First-principles data

| formula | case | method | remark | lattice parameter a [angstrom] |
|---|---|---|---|---|
| B3-type GaN with Y at 25% cation-site occupancy | zero external stress, random alloy modelled by one Ga36Y12N48 SQS | LDA | not checked against measurements | 4.634 |